| crystal | case | theory | remark | result |
|---|---|---|---|---|
| polar Pca2_1 HfO2(001) slab between two CoAl(110) electrodes held at the same potential | 8 cation planes thick, CsCl-type CoAl strained to fit the film, abrupt single-domain model, polarization counted from cubic fluorite | LDA on r2SCAN+rVV10 geometries | the same calculation in HSE06 missed its lab check; the electrode is strained by up to 7.3% | electron barrier (interface that the polarization points away from) 1.41 eV; electron barrier (interface that the polarization points toward) 2.25 eV; hole barrier (interface that the polarization points away from) 2.96 eV; hole barrier (interface that the polarization points toward) 2.12 eV |
| tetragonal-phase (P4mm) BaTiO3(001) with RuO2-terminated SrRuO3(001) top and bottom contacts shorted together | 9 cation planes thick, ending in BaO, cubic perovskite SrRuO3 strained to fit the film, abrupt single-domain model, polarity named as it started | LDA on r2SCAN+rVV10 geometries | the same calculation in HSE06 missed its lab check; the film is so thin that its interfaces distort its middle; the film lost most of its polarization as it relaxed | electron barrier (interface that the polarization points away from) 0.42 eV; electron barrier (interface that the polarization points toward) 0.36 eV; hole barrier (interface that the polarization points away from) 1.31 eV; hole barrier (interface that the polarization points toward) 1.37 eV |
| shorted capacitor of monoclinic (P21/c) Hf0.5Zr0.5O2 (001) between Si-ended CoSi2(001) electrodes | 8 cation planes thick, ordered alloy, clamped to the polar phase's lattice, twofold axis a along the polar phase's long axis, fluorite-type CoSi2 strained to fit the film, abrupt single-domain model | r2SCAN+rVV10 | the same calculation in HSE06 missed its lab check; the electrode is strained by up to 5.1% | electron barrier (mean of both interfaces) 0.77 eV; hole barrier (mean of both interfaces) 3.59 eV |
| shorted capacitor of wurtzite Al0.67Sc0.33N (0001) on Pt(111) and under Al(111) | 8 cation planes thick, ordered alloy with zigzag chains of the rarer cation, fcc Pt and fcc Al strained to fit the film, abrupt single-domain model, polarized toward the top interface | TASK on r2SCAN+rVV10 geometries | the same calculation in HSE06 missed its lab check | electron barrier (interface that the polarization points away from) 2.21 eV; electron barrier (interface that the polarization points toward) 1.41 eV; hole barrier (interface that the polarization points away from) 1.54 eV; hole barrier (interface that the polarization points toward) 2.34 eV |